DFT results

Crystal, Symmetry, Functional, Result
Ca6Pd5Zn, Immm, DFT (r2SCAN), average partial charge on calcium by Bader partitioning 1.33 e; average partial charge on palladium by Bader partitioning -1.43 e; average partial charge on zinc by Bader partitioning -0.82 e
Cu2Au5Zn, I4/mmm, DFT (r2SCAN), real part of the relative permittivity at 633 nm -11; imaginary permittivity ε″ at 633 nm 5.6
MgNi3(P2O7)2, P2_1/c, r2SCAN+U, elastic stiffness constant C44 72.9 GPa; elastic stiffness constant C55 50.8 GPa; elastic stiffness constant C66 63.7 GPa; elastic stiffness constant C15 11.3 GPa; elastic stiffness constant C25 1.0 GPa; elastic stiffness constant C35 7.8 GPa
SrAgGe, Imm2, DFT (r2SCAN), shear modulus μ 32.2 GPa; modulus of elasticity in tension 80.3 GPa; negative ratio of transverse to axial strain 0.25; ρ_calc 6.21 g/cm³; bulk modulus 51.8 GPa; universal elastic anisotropy (A_U) 0.31
MgZrIr2, Fm-3m, DFT (r2SCAN), L* 72; a* value 13; b* value -1; C* value in CIELAB color space 13
Y3CuS2, Immm, DFT (r2SCAN), 4d-projected electron count per Y site in the occupied bands 2.2; barycentre of the filled part of the Y 4d band referenced to the Fermi energy -2.60 eV; 3d-projected electron count per Cu site in the occupied bands 9.7; barycentre of the filled part of the Cu 3d band referenced to the Fermi energy -3.16 eV; 3p-projected electron count per S site in the occupied bands 4.6; barycentre of the filled part of the S 3p band referenced to the Fermi energy -4.81 eV
Cu6Hg3As4S12, R3, DFT (r2SCAN), enthalpy of formation -0.26 eV/atom
Ca2IrGa12, P4/mmm, DFT (r2SCAN), imaginary part of the interband dielectric function at 0.5 eV 46; imaginary part of the interband dielectric function at 0.75 eV 42; imaginary part of the interband dielectric function at 1 eV 34; imaginary part of the interband dielectric function at 1.25 eV 27; imaginary part of the interband dielectric function at 1.5 eV 29; imaginary part of the interband dielectric function at 2 eV 26